{"compound": "NpZn3", "space_group": "Pm-3m", "method": "DFT (PBEsol)", "remark": "not the ground state", "magnetic moment per atom [Bohr magnetons per atom]": 0.00}
{"compound": "tetragonal Zr3Cr2C2N3", "space_group": "I4mm", "method": "r2SCAN+SOC", "density of states within about 0.2 eV of the Fermi energy [states/eV per atom]": 0.253, "largest atomic spin magnetic moment [μB]": 3.075, "highest atom-resolved orbital moment mL in absolute value [μB]": 0.027}
{"compound": "orthorhombic BaSr3Hf4O12", "space_group": "Amm2", "method": "MACE-MPA-0 (machine-learned potential)", "formation energy [eV/atom]": -3.54}
{"compound": "trigonal VSn4Te10", "space_group": "P-3m1", "system": "uniaxial [11-20] strain of -1%", "method": "rVV10", "average lateral strain [%]": 0.627}
{"compound": "GeO2", "space_group": "C2/m", "system": "-0.5% uniaxial strain along [001]", "method": "hybrid DFT (HSE06)", "distance from O to its farthest first-shell neighbor [Å]": 1.746, "average lateral strain [%]": 0.180}
{"compound": "Fe6CoPt2Ni", "space_group": "P4mm", "system": "at 7.5 GPa", "method": "TM", "density of states within about 0.2 eV of the Fermi energy [states/eV per atom]": 0.705, "spin polarization around the Fermi energy [%]": -50.38, "largest atomic spin magnetic moment [μB]": 2.999}
{"compound": "Te", "space_group": "Pm-3m", "method": "DFT (PBEsol)", "density [g/cm^3]": 6.775, "average nearest-neighbor distance [Å]": 3.151, "lattice parameter a [Å]": 3.151, "⟨d⟩ from the Te site to its 6 NNs [Å]": 3.151, "experiment": "Te (hcp): density 6.24 g/cm³"}
{"compound": "monoclinic Li2NiBr5", "space_group": "Cm", "system": "(010) in-plane biaxial strain of +1.6%, no out-of-plane cell relaxation", "method": "hybrid DFT (HSE06)", "magnetic moment per atom [Bohr magnetons per atom]": 0.00}